First-principles data

ZnS (zinc sulfide) in F-43m, cubic, (111) coherent twin boundary, a rotation twin, under 3% compressive strain along the plane's normal, counting the work against that constant stress; HSE06 on r2SCAN geometries (remark: not checked against measurements); planar fault energy: 5.3 mJ/m²